{"compound": "gas-phase reaction SiBr2(CH3)2 → SiBr2CH3 + CH3", "method": "r2SCAN+rVV10//PBE0-D3(BJ)", "remark": "not checked against measurements", "reaction enthalpy at 298 K [kJ/mol]": 352.0}
{"compound": "an O vacancy near the interface of amorphous SiO2 on amorphous InGaZnO4 (model 2)", "system": "5.4 Å into the amorphous SiO2 from interface 1, total charge 0, reaction: Si-Si + H2O → Si-OH + H-Si", "method": "HISS", "remark": "one path at one site in one model; may include a change elsewhere in the stack; not checked against measurements", "forward barrier [eV]": 2.71, "reverse barrier [eV]": 2.79, "reaction energy (final less initial state) [eV]": -0.08}
{"compound": "amorphous SiC:H dielectric whose H atomic fraction is 42% (represented by Si40C44H60)", "system": "reaction Si-CH3 + H2O → Si-OH + CH4 of one molecule with one Si-CH3 bond, at one 1.85 Å bond picked for a low transition state, with the attacked Si bonded to 4 C, and the leaving C to 3 H and 1 Si at angles of 105°, 111° and 116° to the bond, at the transition state", "method": "r2SCAN+rVV10", "remark": "the glass is a bond-switching model", "imaginary wavenumber with the rest of the glass held still [cm-1]": 1107, "distance from the attacked Si to the leaving C [Å]": 2.18, "distance from the attacked Si to the molecule's O [Å]": 1.99, "distance from the molecule's O to the transferred H [Å]": 1.25, "distance from the leaving C to the transferred H [Å]": 1.34}
{"compound": "CCCH2CH2CCCH2CH2 ring adsorbed on Ir(211)", "method": "RPBE//rev-vdW-DF2", "remark": "the same calculation in rev-vdW-DF2 missed its lab check", "formation energy (against CH4(g) and H2(g)) [eV]": 9.64}
{"compound": "bare CoSi2(111), ending in a Si-Co-Si trilayer", "system": "surface Si atom (bonded to 3 Co and 3 Si, and to C of the adsorbate; level with the adsorbate-free surface's top heavy atom) beside reacted AlMe2(OiPr) (split into C4H10AlO (on Co and Si) and CH3 (on Si)), coverage 0.91 per nm²", "method": "PBEsol ΔSCF on r2SCAN+rVV10 geometries", "remark": "its lab check passed, but had no case like this; other products may be lower", "core-level Si 2p3/2 binding energy (from the Fermi level, calibrated to one measured line) [eV]": 99.21, "core-level Si 2p3/2 binding-energy shift (relative to the substrate's own line) [eV]": -0.36}
{"compound": "clean (110) facet of Mo", "system": "reaction MoOF4 → MoOF3* + F* at a full inhibitor layer of butanethiol (bound by BuSH → C4H9S* + ½ H2; 5.9 per nm²), less one molecule per cell,, surface cell area 1.54 nm²", "method": "optB88-vdW//r2SCAN+rVV10", "remark": "not checked against measurements; the inhibitors move aside, over an unknown barrier", "reaction energy (from the separated reactants to the adsorbed products) [eV]": -2.50}
{"compound": "bond scission of adsorbed CoO(CH2CHCH2) that gives Co(CH2CHCH2)* and O* on cobalt (0001)", "method": "harmonic transition-state theory on r2SCAN+rVV10//rev-vdW-DF2", "remark": "the same calculation in rev-vdW-DF2 missed its lab check on barriers", "log10 of the forward rate constant in s⁻¹ (200 °C)": 7.6, "log10 of the forward rate constant in s⁻¹ (300 °C)": 8.5, "log10 of the forward rate constant in s⁻¹ (400 °C)": 9.1, "log10 of the backward rate constant in s⁻¹ (300 °C, per site at unit coverages)": 11.7}
{"compound": "W(100) without adsorbates", "system": "one impact of a neutral 8 eV He atom, perpendicular impact on a slab at 0 K, lateral offsets of 0.81 Å from an uppermost W and 1.67 Å from W lying 1.5 Å below the top, depth positive below the highest host atom", "method": "r2SCAN molecular dynamics", "remark": "one trajectory, not a mean", "kinetic energy of the slab (at 0.7 fs) [eV]": 0.00, "kinetic energy of the slab (at 4 fs) [eV]": 0.00, "kinetic energy of the slab (at 7.3 fs) [eV]": 0.00, "kinetic energy of the slab (at 10.7 fs) [eV]": 0.00, "kinetic energy of the slab (at 14.6 fs) [eV]": 0.09, "kinetic energy of the slab (at 15.3 fs) [eV]": 0.14}
{"compound": "wurtzite zinc(II) oxide", "system": "Ta_{i}", "method": "hybrid DFT (HSE06)", "remark": "this charge state isn't settled", "distance from the Ta atom to its nearest neighbour, O (charge +5) [Å]": 1.95}
{"compound": "low-density a-InGaZnO4 (ρ = 4.75 g/cm³)", "system": "O atom (bonded to 2 Ga and 1 Zn at 1.84 to 2.00 Å), quenched sample no. 1, free of defects", "method": "r2SCAN with semicore states", "remark": "such values missed their lab check; a learned potential made the glass", "quadrupole coupling C_Q of ¹⁷O [MHz]": -4.54}
{"compound": "iron–barium neutral-atom pair in isolation", "system": "most stable electronic state found", "method": "scalar-relativistic r2SCAN", "highest occupied orbital energy (1.3 Å apart) [eV]": -3.54, "highest occupied orbital energy (1.4 Å apart) [eV]": -2.89, "highest occupied orbital energy (1.5 Å apart) [eV]": -2.44, "highest occupied orbital energy (1.6 Å apart) [eV]": -2.13, "highest occupied orbital energy (1.8 Å apart) [eV]": -2.94, "highest occupied orbital energy (2 Å apart) [eV]": -2.92}
{"compound": "the gas-phase dissociative electron attachment e⁻ + MoCl5(SH) → MoCl5 + SH⁻", "method": "B2GP-PLYP-D3(BJ)//ωB97X-D3(BJ)", "remark": "not checked against measurements", "thermochemical threshold energy at 0 K [eV]": -1.02}
{"compound": "the reactant complex of the gas-phase ligand exchange RuCl2(CO)3 + BH3 → RuHCl(CO)3 + BH2Cl", "system": "singlet", "method": "ωB97X-D3(BJ)", "entropy at 298 K and 1 bar relative to the separated reactants [J/(mol K)]": -143.7, "Ru-B distance (additional bond between the two reactants) [Å]": 2.31, "Ru-B Mayer bond order (additional bond between the two reactants)": 0.41, "total Hirshfeld charge on the first reactant's atoms [e]": 0.02}
{"compound": "Si0.5Ge0.5(100)-(2×1):H with one H per dimer atom", "system": "C atom (in C2H5Zn; bonded to 2 H, C and Zn) of reacted ZnEt2 (split into C2H5Zn (on Ge) and C2H5 (on Si)), surface concentration Γ = 0.82 nm⁻²", "method": "PBEsol ΔSCF on r2SCAN+rVV10 geometries", "remark": "its lab check passed, but had no case like this; one random arrangement of the alloy; other products may be lower; a charge-transfer final state, so the main line may lie higher", "core-level C 1s binding energy (from the vacuum level of the adsorbate-free surface, calibrated to one measured line) [eV]": 288.71}
{"compound": "aqueous-phase oxidation of Ge(OH)3-SiH3 (a cluster representing SiGe) at the Ge-Si bond by the HO2⁻ ion", "system": "reactants plus 3 explicit H2O, etchant conc. 1 M, multistep oxidative route", "method": "ωB97M-V/SMD//B3LYP-D4", "remark": "this method missed its lab check; the change with temperature is unreliable; ωB97M-V's barriers for Ge and SiGe are far above those from measured etch rates", "Gibbs energy barrier at 80 °C (largest rise from the reactants or any minimum reached first) [kJ/mol]": 78.9, "log10 of the Eyring rate per bond in s⁻¹ (80 °C, 1 mol/L of etchant)": 1.2}
{"compound": "ZrSi2", "space_group": "Cmcm", "method": "r2SCAN+rVV10//rev-vdW-DF2", "remark": "not checked against measurements", "harmonic free energy of formation at 200 °C [eV/atom]": -0.678, "harmonic free energy of formation at 300 °C [eV/atom]": -0.676, "harmonic free energy of formation at 400 °C [eV/atom]": -0.673}